First-principles data

| Crystal | Space group | Theory | Result |
|---|---|---|---|
| IrV | Pm-3m, cubic | HSE06 | formation energy per atom -0.50 eV/atom |
| Zr2TiNb6 | Fmmm | PET-OMat-S (machine-learned potential) | G$_{Hill}$ 18.26 GPa; Young's modulus (Voigt–Reuss–Hill average) 52.19 GPa; highest Γ-point phonon frequency of the simulation cell 203.3 1/cm; E$_{mix}$ (ref. TiNb$_{2}$ and ZrNb$_{2}$, both I4/mmm) 9.513 meV per atom; isotropic Poisson ratio (VRH) 0.429; longitudinal wave velocity of the polycrystalline aggregate 4.404 km/s |